DFT results

According to r2SCAN+rVV10, a substrate-free ZrO<sub>2</sub> film with a thickness of 5 cation layers, cut parallel to the (111) plane of the polar Pca21 crystal (polar axis along c, 2 O replaced by NH on each surface per 46 Å² cell) (remark: not checked against measurements) has a mean bond length of N bound to 4 cations (inside the film) of 2.13 Å and a mean Bader charge of N bound to 4 cations (inside the film) of -1.66 e. At the r2SCAN+rVV10 level, a substrate-free HfO<sub>2</sub> film with a thickness of 8 cation layers, cut parallel to the (011) plane of the polar Pca21 crystal (polar along c, 1 N_O (positive face) and 1 F_O (negative face) per 37 Å² surface cell) (remark: not checked against measurements) shows a mean bond length of N bound to 4 cations (inside the film) of 2.13 Å and a mean Bader charge of N bound to 4 cations (inside the film) of -1.63 e. According to r2SCAN+rVV10, an unsupported w-AlN(0001) film (P6_3mc, 6 cation layers) (2×2 slab, positive and negative faces covered with OH⁻ and H⁺, respectively, at 3 per 33 Å² each) (remark: not checked against measurements) has an average bond length d<sub>avg</sub> of N coordinated to 4 metal atoms at the surface with positive polarization charge of 1.91 Å, a mean net Bader charge of N coordinated to 4 metal atoms at the positive polar face of -2.37 e, an average cation–NH bond length for 3-fold coordinated NH on the positive polar surface of 2.01 Å, a Bader charge averaged over NH species bonded to 3 cations at the surface with positive bound charge of -1.57 e, an average cation–NH<sub>2</sub> bond length for 2-fold coordinated NH<sub>2</sub> on the positive polar surface of 2.02 Å and a Bader charge averaged over NH<sub>2</sub> species bonded to 2 cations at the surface with positive bound charge of -0.83 e. At the r2SCAN+rVV10 level, a substrate-free Hf<sub>0.5</sub>Zr<sub>0.5</sub>O<sub>2</sub> film with a thickness of 6 cation layers, cut parallel to the (100) plane of the polar Pca21 crystal (polar axis c, Hf and Zr in alternate planes, with 1 × (3 O replaced by 2 N) on each face per 26 Å² cell) (remark: not checked against measurements) shows a mean cation–N bond length for 4-coordinate N on the negatively polarized surface of 2.18 Å, an average Bader charge of 4-fold cation-coordinated nitrogen at the negatively polarized surface of -1.72 e, a mean cation–O bond length for 2-coordinate O on the negatively polarized surface of 2.01 Å and an average Bader charge of 2-fold cation-coordinated oxygen at the negatively polarized surface of -1.29 e.